{"formula": "KGdPdO3", "sg": "C2/m", "xc": "HSEsol", "calculated E_g [eV]": 2.42}
{"formula": "Sc6IrAs2", "sg": "P-62m", "case": "(10-10) surface, 19.0 Å film", "xc": "DFT-HSE06", "calculated E_g [eV]": 0.00}